First-principles data

Within ωB97M-V/SMD//B3LYP-D4, the first transition state in the aqueous cleavage of the B-O bond of B(OH)2-OSi(OH)3 (a cluster model of borosilicate glass) by F⁻ (6 further explicit waters, etchant at 1 mol/L, associative path; at this point: B-F forms) is found to have a B–O(leaving group) Wiberg bond index of 0.91, an IAO partial charge of the central B of 0.92 e, an intrinsic atomic orbital (IAO) charge of the departing oxygen of -0.88 e and a Wiberg bond index of the forming B–F bond of 0.23. the first intermediate in the aqueous cleavage of the B-O bond of B(OH)2-OSi(OH)3 (a cluster model of borosilicate glass) by acid hydrolysis with H3O⁺ (6 further explicit waters, etchant at 1 mol/L, associative path; at this point: adduct) was studied in ωB97M-V/SMD//B3LYP-D4, where its B–O(leaving group) Wiberg bond index equals 0.82, its IAO partial charge of the central B equals 0.88 e and its intrinsic atomic orbital (IAO) charge of the departing oxygen equals -0.89 e. Within ωB97M-V/SMD//B3LYP-D4, the third intermediate in the aqueous cleavage of the B-O bond of B(OH)2-OSi(OH)3 (a cluster model of borosilicate glass) by water (2 further explicit waters, in pure water, associative path; at this point: adduct) is found to have a B–O(leaving group) Wiberg bond index of 0.65, an IAO partial charge of the central B of 0.88 e and an intrinsic atomic orbital (IAO) charge of the departing oxygen of -0.90 e. the second transition state in the aqueous cleavage of the B-O bond of BF2-OSi(OH)3 (a cluster model of borosilicate glass) by H3PO4 with H3O⁺ (3 further explicit waters, etchant at 1 mol/L, its parts already together, associative path; at this point: H transfer) was studied in ωB97M-V/SMD//B3LYP-D4, where its B–O(leaving group) Wiberg bond index equals 0.68, its IAO partial charge of the central B equals 1.02 e and its intrinsic atomic orbital (IAO) charge of the departing oxygen equals -0.83 e.